Computed values

GGA-PBEsol gives Nb substituting for Hf in HfZrTiN3 (P3m1) (1 in 4) a N(E) within ~0.4 eV of E<sub>F</sub> of 0.353 states/eV per atom.
GGA-PBEsol predicts that delta-AuSn(10-10) surface (11.3 Å film) has a surface energy of 0.72 J/m².